DFT results

GGA-PBEsol predicts that dilute-limit Cu incorporation in CGaTa3 [Cmcm] has a solution energy of Cu on the Ga site of 0.43 eV, a ΔH_sol(Cu on Ga site) at saturation of 0.45 eV and a misfit volume of substitutional copper on the gallium sublattice of -1.9 Å³.